Calculated properties

Compound  Space group  System  Functional  Bulk modulus B [GPa]
ordered Rb0.8K0.2I  Immm, no. 71  -  PBEsol  11
VPO5  C2/c  -  HSE06  96
delafossite CuScO2  R-3m  -  PBEsol  148
VRu  Imma  -  r2SCAN  265
CaZnAsI  R-3m, no. 166  -  MACE-MPA-0+D3(BJ) (machine-learned potential)  26
ScSeCl  Pmmn, no. 59  -  PET-OMAD-S+D3(BJ) (machine-learned potential)  38
Ba2SrSb2  P-3m1  -  PET-OMat-S (machine-learned potential)  26
Ti2S  P63/mmc  on the lattice of Ti2Se  HSE06  99
C10H4F2O2Se  Pnma, no. 62  -  HSE06+D3  11
Pt2NiCu2Al5  Cm, no. 8  -  MACE-MPA-0 (machine-learned potential)  135
ScMnGe  P-62m, no. 189  -  SevenNet-l3i5 (machine-learned potential)  100
TaMnC  P-62m  -  PET-OMat-S (machine-learned potential)  319
Ag2UF6  P-62m  -  SevenNet-0 (machine-learned potential)  61
In4P2AsSb  Pmm2  -  PET-OMat-S (machine-learned potential)  48
Cu2AlBS4  P1, no. 1  -  SevenNet-0 (machine-learned potential)  92
Mg3Hg3Se2Te4  P3m1  -  r2SCAN  41
Sr3Bi2O4Te2  R-3m, no. 166  -  SevenNet-l3i5+D3(BJ) (machine-learned potential)  65
Hf2ZrO  Cc, no. 9  -  MACE-MPA-0 (machine-learned potential)  163
Lu3ZnN  P4/mmm, no. 123  -  PBEsol  94
ordered Pb3Mo0.5W1.5O9  R3, no. 146  -  MACE-MPA-0 (machine-learned potential)  40
Zr4ZnCdN  P-1, no. 2  -  MACE-MPA-0 (machine-learned potential)  113
NbRuGe  P-6m2  -  PET-OMAD-S (machine-learned potential)  208
CuIn3P2Te2  P-4m2, no. 115  -  LDA  63
SbGaO3  Cm, no. 8  -  PBEsol  81